Calculated properties

HISS predicts that a near-interface V_N–F defect in the Al₂O₃/GaN(0001) stack (0.9 Å from the Al₂O₃/N-face GaN(0001̄) interface (interface 2), on the GaN side) (remark: one site in one model; a metastable level in HSE06; the same calculation in HSE06 missed its lab check) has a Fermi level position above the GaN VBM where the stable charge state changes between +2 and +1 of 3.76 eV and a Fermi level position above the GaN VBM where the stable charge state changes between +1 and 0 of 2.66 eV.